First-principles data

crystal & space group & case & method & remark & result \\
\hline
ZnMn$_2$C & P6$_3$/mmc, no. 194 & neutral Mn-on-Zn antisite defect, 32-atom cell & HSE06 hybrid DFT & - & near-Fermi-level density of states (DOS, window half-width ≈ 0.4 eV) 0.288 states/eV per atom; spin polarization near E$_F$ -11.55 %; total spin moment per cell 48.19 μ_B \\
Cu$_2$MgBa & R-3m, no. 166 & - & HSE06 hybrid DFT & - & near-Fermi-level density of states (DOS, window half-width ≈ 0.4 eV) 0.458 states/eV per atom \\
CoRh$_5$La$_8$ & I-4, no. 82 & substitutional Ru impurity at the Rh site (site 1 of 2), 1 in 10 & r2SCAN meta-GGA & - & near-Fermi-level density of states (DOS, window half-width ≈ 0.4 eV) 0.581 states/eV per atom \\
Ir$_5$CrMo$_2$ & Amm2, no. 38 & neutral vacancy on the Ir sublattice (site 3 of 3), 32-atom cell & HSE06 hybrid DFT & - & near-Fermi-level density of states (DOS, window half-width ≈ 0.4 eV) 0.525 states/eV per atom \\
WZrO$_4$ & I4$_1$/amd, no. 141 & substitutional Ta impurity at the Zr site, 1 in 4 & HSE06 hybrid DFT & doubtful: the run may have ended in a false, metastable or unconverged electronic or spin state & near-Fermi-level density of states (DOS, window half-width ≈ 0.4 eV) 0.341 states/eV per atom \\
La2Ni4InGa3 & P-4m2 & neutral La-on-Ga antisite (4-fold site), 30-atom cell & optPBE-vdW & - & near-Fermi-level density of states (DOS, window half-width ≈ 0.4 eV) 0.749 states/eV per atom \\
NiTiC & P-62m, no. 189 & - & HLE17 & doubtful: the average over energy may be far from the value at the Fermi level itself, and can even change the other way & near-Fermi-level density of states (DOS, window half-width ≈ 0.4 eV) 0.468 states/eV per atom \\
VAu15Cu16 & I4/mmm & - & DFT-LDA & - & near-Fermi-level density of states (DOS, window half-width ≈ 0.4 eV) 0.362 states/eV per atom; spin polarization near E$_F$ 13.18 %; maximum atom-resolved spin moment 2.225 μ_B \\
GaCoSc$_2$ & Fm-3m, no. 225 & neutral vacancy on the Co sublattice, 32-atom cell & GGA-PBEsol & not the ground state & near-Fermi-level density of states (DOS, window half-width ≈ 0.4 eV) 0.641 states/eV per atom; spin polarization near E$_F$ 2.82 %; total spin moment per cell 2.029 μ_B; maximum atom-resolved spin moment 1.334 μ_B \\
ZnCu$_6$Pt & P4/mmm, no. 123 & substitutional Sn impurity at the Zn site, 1 in 4 & BEEF-vdW & - & near-Fermi-level density of states (DOS, window half-width ≈ 0.4 eV) 0.290 states/eV per atom \\
A15 SnNb$_3$ & Pm-3n, no. 223 & substitutional Be impurity at the Sn site, 1 in 8 & HISS & - & near-Fermi-level density of states (DOS, window half-width ≈ 0.4 eV) 0.843 states/eV per atom \\
BaSr3Rh4Co4Sn8 & I4mm & - & GGA-PBEsol & - & near-Fermi-level density of states (DOS, window half-width ≈ 0.4 eV) 0.767 states/eV per atom; highest Γ-point phonon frequency of the simulation cell 238.2 cm-1; formation energy referenced to the P4/nmm phases of BaRhCoSn$_2$ and SrRhCoSn$_2$ 1.194 meV/atom \\